Calculated properties

1. scheelite LuNbO$_4$(001) surface, t$_{film}$ = 8.1 Å: HSE06 surface energy 0.87 J/m²
2. O2 Sr1 (I4/mmm, #139): DD-r2SCANH calculated band gap 6.37 eV
3. Nb6Cu7 (R-3m): PBEsol bulk modulus 186 GPa
4. Ti6SnPb (F4132): r2SCAN+SOC density of states within about 0.4 eV of the Fermi level 1.311 states/eV per atom
5. Ga2 Hf1 Mg1 O6 (R3, #146): HSE06 calculated band gap 5.45 eV
6. Ba2 Ga10 Ir1 Rh3 (Cm, #8): HSE06 calculated band gap 0.00 eV
7. Co1 Fe7(100) surface (I4/mmm, #139), t$_{film}$ = 5.9 Å: MEAM (force field) surface energy 2.35 J/m²
8. C5 Mo1 Ta2 Zr2(010) surface (Imm2, #44), t$_{film}$ = 4.5 Å: r2SCAN+rVV10 surface energy 1.91 J/m²
9. NbO (Pm-3m), (110) surface, 6.9 Å film: r2SCAN work function 2.93 eV
10. Bi1 Cu4 P10 (R3m, #160), germanium-for-bismuth substitution, site fraction 1/4: PBEsol substitution energy -0.36 eV
11. Mg3 S5 Te3 Zn5 (P3m1, #156): HSE06 calculated widest gap near the Fermi level 1.341 eV, calculated gap between filled and empty levels 1.341 eV
12. Ca2 F1 P1 (Pmmn, #59): LAK calculated band gap 1.73 eV